First-principles data

LDA run on C11b MoSi2(001) surface, 3.9 Å film finished: work function = 4.5 eV [experiment: MoSi2 (I4/mmm): work function 4.73 eV]
rev-vdW-DF2 run on GeBi4Te7 (P-3m1), Sb_Te defect (site 2 of 4), 1 in 21 (remark: doubtful) finished: substitution energy = 1.1 eV